Calculated properties

At the PET-OMat-S (machine-learned potential) level, WMoO$_6$ in Pmm2, No. 25 (-1.5% uniaxial strain along [100]) shows an energy relative to the unstrained cell of 4.683 meV/atom and a uniaxial stress, positive in tension of -6.922 GPa. At the MACE-MPA-0 (machine-learned potential) level, Sr2RuSnO6 in I4/m, no. 87 (+4.5% [110] uniaxial strain, lateral dimensions fixed) shows an energy relative to the unstrained cell of 16.39 meV/atom and a uniaxial stress, positive in tension of 8.278 GPa. At the PET-OMat-S (machine-learned potential) level, TaWAs$_2$ in Pmm2, No. 25 (-3.6% biaxial strain in the (100) plane, other dimensions held) shows an energy relative to the unstrained cell of 71.20 meV/atom and a mean in-plane stress, positive in tension of -20.44 GPa. At the DFT (PBE) level, Cd$_4$Hg$_2$SSe$_5$ in P3m1, No. 156 (+1.6% biaxial strain in the (11-20) plane) shows an energy relative to the unstrained cell of 2.764 meV/atom and a mean in-plane stress, positive in tension of 1.035 GPa. According to WC, a sheet of PbSnO2 (+2% biaxial strain in its plane) has an energy relative to the unstrained cell of 5.065 meV/atom and a mean in-plane stress, positive in tension of 1.201 N/m. According to PET-MAD-S 1.6+D3(BJ) (machine-learned potential), alpha2-Ti$_3$Ga (+1.5% uniaxial strain along [11-20]) has an energy relative to the unstrained cell of 1.289 meV/atom and a uniaxial stress, positive in tension of 1.816 GPa. According to PET-OMAD-S (machine-learned potential), HfZr$_3$C$_2$N$_2$ in Cm, No. 8 (-1.5% biaxial strain in the (001) plane) has an energy relative to the unstrained cell of 8.757 meV/atom and a mean in-plane stress, positive in tension of -7.863 GPa. According to DFT (PBE), SrPbZr2O6 in Pmm2 (-3.6% uniaxial strain along [010]) has an energy relative to the unstrained cell of 10.82 meV/atom and a uniaxial stress, positive in tension of -5.873 GPa. According to DFT (r2SCAN), CsH2PO4 in P21 (-2.4% biaxial strain in the (001) plane) has an energy relative to the unstrained cell of 3.544 meV/atom and a mean in-plane stress, positive in tension of -1.694 GPa. At the PET-OMAD-S (machine-learned potential) level, Zn2SSe in P3m1 (+1% biaxial strain in the (0001) plane) shows an energy relative to the unstrained cell of 1.823 meV/atom and a mean in-plane stress, positive in tension of 1.372 GPa. At the DFT (PBEsol) level, Ge$_2$Sb$_2$Te$_5$ in Cm, No. 8 (-1.2% uniaxial strain along [010]) shows an energy relative to the unstrained cell of 1.939 meV/atom and a uniaxial stress, positive in tension of -1.726 GPa. At the DFT (PBEsol) level, Al2CTe in R3m (+1.5% shear strain between [1-100] and [0001]) shows an energy relative to the unstrained cell of 0.272 meV/atom and a shear stress of 0.260 GPa.